Calculated properties

crystal, symmetry, system, method, remark, result
beta-Si₃N₄, -, "vacant silicon site, μ_tot(q = -3) = 1 μB, μ_tot(q = -4) = 0 μB", HISS, an unsure charge correction; such values missed their lab check, free-to-bound emission linewidth at 0 K (electron capture in charge state -3) 0.66 eV; full width at half maximum of the emission band at 0 K for hole capture at charge -4 0.62 eV
diamond cubic Si, -, "manganese in an interstitial position, μ_tot(q = +2) = 5 μB, μ_tot(q = +1) = 4 μB", HISS, such values missed their lab check, full width at half maximum of the emission band at 0 K for hole capture at charge +1 0.13 eV
baddeleyite-type HfO₂, -, "mercury substitutional on hafnium, μ_tot(q = +2) = 0 μB, μ_tot(q = +1) = 1 μB", DD-r2SCAN, such values missed their lab check, free-to-bound emission linewidth at 0 K (electron capture in charge state +2) 0.52 eV
4H-SiC, P63mc, "Mg on Si's site next to a vacancy of C, on the hexagonal site of C and the quasi-cubic site of Si, net spin 1 μB at charge -1 and 0 μB at charge -2, in a metastable form at charge -1", HISS, such values missed their lab check, full width at half maximum of the emission band at 0 K for hole capture at charge -2 0.42 eV